## ZrO$_2$:Y,Ce (P21/c monoclinic), Y on 6.25% and Ce on 3.12% of cation sites, compensating vacancies on 1.56% of O sites, fully relaxed, single Zr$_{29}$Y$_2$CeO$_{63}$ SQS
DFT (LDA) results
remark: not checked against measurements
energy relative to the polar orthorhombic Pca2_1 phase: -18.5 meV per formula unit

## La/Nb co-doped tetragonal HfO$_2$ (P42/nmc) with 6.25% La and 6.25% Nb on the cation sites, fully relaxed, single Hf$_{28}$La$_2$Nb$_2$O$_{64}$ SQS
HSE06 on r2SCAN+rVV10 geometries results
remark: the same calculation in r2SCAN+rVV10 missed its lab check; the tetragonal cell is distorted, and is tetragonal only on average
energy relative to the polar orthorhombic Pca2_1 phase: 32.1 meV per formula unit

## Lu,Ta co-doped antipolar orthorhombic Pbca ZrO$_2$ with 6.25% Lu and 6.25% Ta on the cation sites, fully relaxed, single Zr$_{28}$Lu$_2$Ta$_2$O$_{64}$ SQS
r2SCAN+rVV10 results
remark: not checked against measurements
energy relative to the polar orthorhombic Pca2_1 phase: -14.4 meV per formula unit

## monoclinic (P21/c) ZrO2 with Mn on 9.38% of the cation sites and compensating vacancies on 4.69% of the O sites, stress-free, one quasi-random Zr29Mn3O61 cell
DFT-r2SCAN results
remark: not checked against measurements; a more distorted form of the stress-free polar phase is lower
energy relative to the polar orthorhombic Pca2_1 phase: -38.9 meV per formula unit

## (In, Ta) co-doped monoclinic Hf$_{0.5}$Zr$_{0.5}$O$_2$ (P21/c) with 6.25% In and 6.25% Ta on the cation sites, fully relaxed, single Hf$_{14}$Zr$_{14}$In$_2$Ta$_2$O$_{64}$ SQS
HSE06 on r2SCAN+rVV10 geometries results
remark: not checked against measurements
energy relative to the polar orthorhombic Pca2_1 phase: -59.0 meV per formula unit

## HfO$_2$:Y,Sc (P21/c monoclinic), Y on 3.12% and Sc on 3.12% of cation sites, compensating vacancies on 1.56% of O sites, fully relaxed, single Hf$_{30}$YScO$_{63}$ SQS
HSE06 on r2SCAN+rVV10 geometries results
remark: not checked against measurements
energy relative to the polar orthorhombic Pca2_1 phase: -64.7 meV per formula unit

## charge-compensated Cd-doped HfO$_2$, space group Pbcn (No. 60), 9.38% cation-site doping, 4.69% of O sites vacant, fully relaxed, single Hf$_{29}$Cd$_3$O$_{61}$ SQS
HSE06 on r2SCAN+rVV10 geometries results
remark: not checked against measurements
energy relative to the polar orthorhombic Pca2_1 phase: 96.1 meV per formula unit

## Lu-Ta co-doped Pbcn Hf$_{0.5}$Zr$_{0.5}$O$_2$ (3.12 cat.% Lu, 3.12 cat.% Ta), fully relaxed, single Hf$_{15}$Zr$_{15}$LuTaO$_{64}$ SQS
DFT-r2SCAN results
remark: not checked against measurements
energy relative to the polar orthorhombic Pca2_1 phase: 40.4 meV per formula unit

## antipolar Pbca polymorph of Hf$_{0.5}$Zr$_{0.5}$O$_2$ co-substituted with lanthanum (6.25% of metal sites) and gallium (6.25% of metal sites) and compensated by oxygen vacancies (3.12% of oxygen sites), fully relaxed, single Hf$_{14}$Zr$_{14}$La$_2$Ga$_2$O$_{62}$ SQS
DFT-r2SCAN results
remark: not checked against measurements
energy relative to the polar orthorhombic Pca2_1 phase: -1.1 meV per formula unit

## Pb-doped tetragonal (P42/nmc) Hf$_{0.5}$Zr$_{0.5}$O$_2$ with Pb on 6.25% of cation sites and compensating vacancies on 3.12% of O sites, fully relaxed, single Hf$_{15}$Zr$_{15}$Pb$_2$O$_{62}$ SQS
DFT-PBEsol results
remark: the same calculation in r2SCAN+rVV10 missed its lab check; the tetragonal cell is distorted, and is tetragonal only on average
energy relative to the polar orthorhombic Pca2_1 phase: 5.7 meV per formula unit

## monoclinic (P21/c) ZrO2 with Sc on 12.5% of the cation sites and Nb on 12.5% of the cation sites, stress-free, one quasi-random Zr24Sc4Nb4O64 cell
r2SCAN+rVV10 results
remark: not checked against measurements
energy relative to the polar orthorhombic Pca2_1 phase: -34.9 meV per formula unit

## monoclinic P21/c ZrO$_2$ with 12.5% cation-site Sm doping and 3.12% of O sites vacant for charge compensation, fully relaxed, single Zr$_{28}$Sm$_4$O$_{62}$ SQS
r2SCAN+rVV10 results
remark: not checked against measurements; a more distorted form of the stress-free polar phase is lower
energy relative to the polar orthorhombic Pca2_1 phase: -21.8 meV per formula unit